| Compound | Method | Remark | Total activation energy for diffusion [eV] |
|---|---|---|---|
| diffusive transport of F in a bulk bcc W matrix | RPBE | the same calculation in r2SCAN missed its lab check | 1.14 |